Simulation summary

[r2SCAN] PdNi3B2 (space group Fmm2, no. 42), +2% axial strain in the [100] direction: density of states within about 0.2 eV of the Fermi level = 0.530 states/eV per atom, energy relative to the unstrained cell = 2.734 meV/atom, uniaxial stress, positive in tension = 4.805 GPa
[r2SCAN+D3(BJ)] magnesium metasilicate post-perovskite (space group Cmcm, no. 63), under uniaxial strain of +2.4% in the [100] direction, other dimensions fixed: energy relative to the unstrained cell = 8.426 meV/atom, uniaxial stress, positive in tension = 14.27 GPa
[HSE06] In4GaAs4Bi (space group R3m): theoretical band gap = 0.00 eV
[rMS-RPBEl] Sr2TeSe2 (space group I4/mmm, no. 139): volume = 32.4 Å³ per atom
[HSE06] Ba4Sr3MgGe4 (space group Pm, no. 6), biaxial ε∥ = +2.25%, (001) plane: theoretical band gap = 0.54 eV
[MACE-MPA-0 (machine-learned potential)] In3AuAl3Ge2 (space group P-62m), -1.2% biaxial strain in the (10-10) plane: energy relative to the unstrained cell = 0.868 meV/atom, mean in-plane stress, positive in tension = -0.540 GPa
[r2SCAN] cubic lead cobalt tungstate: density = 9.918 g/cm³, mean distance to the nearest neighbour = 2.119 Å, lattice constant a = 7.960 Å, mean distance from the Pb site to its 12 nearest neighbours = 2.815 Å
[r2SCAN] Cd3Hg2ZnTe6 (space group P3m1, no. 156): shear modulus (Hill average) = 14.76 GPa, Young's modulus (Hill average) = 39.57 GPa, elastic constant C11 = 60.97 GPa, elastic constant C12 = 33.29 GPa, elastic constant C13 = 26.88 GPa